- La2Hf2O5Se2 in I4/mmm, No. 139: vdW-DF-C09 theoretical minimum direct band gap 1.891 eV
- TiGeSi2O8 in Immm, No. 71, (001) biaxial strain, ε = +1.6%: HSE06 hybrid DFT theoretical minimum direct band gap 3.480 eV